{"compound": "dissociation step H2(a) → 2 H(a) over Ru(10-15) with an acac surface density of 2.4 nm⁻²", "system": "1.69 nm² cell, acac: acetylacetonate", "method": "rev-vdW-DF2", "H-H distance in the transition state (breaking bond) [Å]": 1.09, "magnitude of the transition state's imaginary frequency (rigid slab) [cm-1]": 610, "net Bader charge on the adsorbate in the transition state [e]": -0.08, "zero-point correction to the forward barrier [eV]": -0.07}